First-principles data

Within SCAN, ordered CdSe₀.₅Te₀.₅ (P3m1, trigonal) is found to have a volume of 31.5 Å³ per atom.
Cd₃SeTe₂ (C222, orthorhombic) (-1.5% biaxial strain in the (100) plane) was studied in GGA-PBE, where its volume equals 29.6 Å³ per atom.
Within GGA-PBEsol, K₂TeI₆ (potassium hexaiodotellurate) (Fm-3m, cubic) is found to have a volume of 41.8 Å³ per atom.
Within GGA-PBEsol, CuSnO2 (I4mm) is found to have a volume of 15.4 Å³ per atom.
Within CHGNet 0.3.0 (machine-learned potential), FeSbO₄ (iron(III) antimonate) (F222, orthorhombic) (+2.4% biaxial strain in the (100) plane) is found to have a volume of 13.5 Å³ per atom.
HfMoN2 (P-3m1) (-4.5% biaxial strain in the (0001) plane) was studied in PET-OMat-S (machine-learned potential), where its volume equals 10.4 Å³ per atom.
Within GGA-PBEsol, SrCdF₄ (R-3m, rhombohedral) is found to have a volume of 14.4 Å³ per atom.
Co₂Pt₃Si₁₀ (I4/mmm, tetragonal) (at 6 GPa) was studied in r²SCAN, where its volume equals 14.0 Å³ per atom.